First-principles data

trigonal Pt3Se4Te2 [#156], uniaxial strain ∥ [11-20]: +1.6%, transverse dimensions constant
functional: r2SCAN+D3(BJ)
lowest optical phonon at the zone centre (negative if imaginary): 27.91 cm⁻¹

cubic CaAuAgIn [#216]
functional: DFT-HSE06
lowest optical phonon at the zone centre (negative if imaginary): 56.88 cm⁻¹

cubic Ca2ZnGa [#225]
functional: PET-OMat-S (machine-learned potential)
lowest optical phonon at the zone centre (negative if imaginary): 67.12 cm⁻¹

tetragonal PbGe2SSeTe [#107]
functional: PET-MAD-S 1.6 (machine-learned potential)
lowest optical phonon at the zone centre (negative if imaginary): -135.0 cm⁻¹

tetragonal SrFeCoSi2 [#119], +2.25% biaxial strain parallel to (001)
functional: DFT-PBEsol
lowest optical phonon at the zone centre (negative if imaginary): 152.6 cm⁻¹

Al4Se3O2 [C2/m]
functional: DFT-r2SCAN
lowest optical phonon at the zone centre (negative if imaginary): -72.91 cm⁻¹

BiGaSe2Te [P21/m], at 3 GPa
functional: rVV10
lowest optical phonon at the zone centre (negative if imaginary): -50.31 cm⁻¹

cubic ScNiSn [#216]
functional: MACE-MPA-0 (machine-learned potential)
lowest optical phonon at the zone centre (negative if imaginary): 157.9 cm⁻¹

orthorhombic LaYGaSi [#38]
functional: DFT-PBEsol
lowest optical phonon at the zone centre (negative if imaginary): 117.3 cm⁻¹
electron-phonon coupling constant λ: 0.431
electrons' mean free path at 300 K: 3.220 nm

tetragonal Rh2PdGa [#139]
functional: PET-MAD-S 1.6 (machine-learned potential)
lowest optical phonon at the zone centre (negative if imaginary): 140.3 cm⁻¹

δ′-dititanium nitride [#141], -3% biaxial strain parallel to (100)
functional: DFT-r2SCAN
lowest optical phonon at the zone centre (negative if imaginary): 222.4 cm⁻¹

rhombohedral ordered Sn1.5Si0.5C3 [#160]
functional: PET-OMat-S (machine-learned potential)
lowest optical phonon at the zone centre (negative if imaginary): 41.49 cm⁻¹

tetragonal ordered AlP0.4As0.6 [#119]
functional: GFN1-xTB (tight binding)
lowest optical phonon at the zone centre (negative if imaginary): 53.72 cm⁻¹

La3NiAg2 [P4/mmm], on the lattice of Y3NiAg2
functional: MACE-MPA-0 (machine-learned potential)
lowest optical phonon at the zone centre (negative if imaginary): 33.85 cm⁻¹

orthorhombic CsH2I [#59]
functional: DFT-r2SCAN
lowest optical phonon at the zone centre (negative if imaginary): -177.9 cm⁻¹
mean electronic relative permittivity: 2.647
long-wavelength refractive index (mean over directions): 1.627

rhombohedral TiSeHI [#160]
functional: r2SCAN+D3(BJ)
lowest optical phonon at the zone centre (negative if imaginary): 107.1 cm⁻¹

orthorhombic BaCaBeSb2 [#36], +1.6% biaxial strain parallel to (100)
functional: DFT-r2SCAN
lowest optical phonon at the zone centre (negative if imaginary): 53.97 cm⁻¹

rhombohedral BaSeSO6 [#146], (0001) in-plane biaxial strain of +1.6%, no out-of-plane cell relaxation
functional: r2SCAN+D3(BJ)
lowest optical phonon at the zone centre (negative if imaginary): 21.23 cm⁻¹

monoclinic In2Ga2NAs3 [#8]
functional: DFT-r2SCAN
lowest optical phonon at the zone centre (negative if imaginary): 45.69 cm⁻¹

IrO2 [P42/mnm], -2% uniaxial strain along [100]
functional: DFT-PBEsol
lowest optical phonon at the zone centre (negative if imaginary): 176.8 cm⁻¹

tetragonal TaRhCoZn [#119], at 20 gigapascals
functional: DFT-r2SCAN
lowest optical phonon at the zone centre (negative if imaginary): 169.5 cm⁻¹

rhombohedral ordered Sn0.1Ge0.3Si0.6 [#160], -1.2% biaxial strain parallel to (0001)
functional: DFT-PBEsol
lowest optical phonon at the zone centre (negative if imaginary): 45.79 cm⁻¹

PdTeO3 [P21/m], -0.5% biaxial strain in the (001) plane
functional: rVV10
lowest optical phonon at the zone centre (negative if imaginary): 84.96 cm⁻¹

Sr3Al2As3P [C2], +2.4% uniaxial strain along [100]
functional: DFT-PBEsol
lowest optical phonon at the zone centre (negative if imaginary): 56.27 cm⁻¹